First-principles data

Calculations on Na3NbSe4 (I-43m) with PBEsol yield an electron effective mass of 0.85 mₑ.